Computed values

Crystal  Symmetry  Theory  Remark  Result
PtNiAs₂  P3̄m1  r²SCAN  without LO-TO splitting  maximum zone-center phonon frequency (no LO-TO splitting) 247 cm-1
HgLi₂SiSe₄  I4̄2m  r²SCAN  -  unit-cell parameter a 5.771 Å; length of lattice vector c 11.53 Å; density 4.830 g/cm³; avg. NN distance r_NN 2.394 Å; mean interatomic distance between lithium and its 4 nearest neighbouring atoms 2.522 Å
Zn₂CuSc  Fm3̄m  PBEsol  -  mean atomic volume 14.6 Å³ per atom
ordered RbLiCdSe₁.₅S₀.₅  C2  LDA  doubtful: it includes the strain energy of another functional's geometry  formation energy from the elements -1.13 eV per atom